First-principles data

formula; symmetry; system; theory; SC transition temperature (hole-doped, 0.05 h⁺/atom) [K]; anisotropic Tc at a doping of 0.05 holes per atom [K]; λep (hole-doped, 0.05 h⁺/atom); ω_log at 0.05 holes/atom [meV]
rhombohedral CdCN2 (cadmium cyanamide); R-3m, no. 166; carriers: holes, per-atom: 0.05; PBEsol; 0.0; 0.0; 0.19; 21.1
Bi2GeSe4; R3m; carriers: holes, per-atom: 0.05; PBEsol; 1.4; 1.4; 0.54; 8.2
rhombohedral AlGeSe; R-3m, no. 166; carriers: holes, per-atom: 0.05; PBEsol; 0.4; 0.6; 0.40; 12.1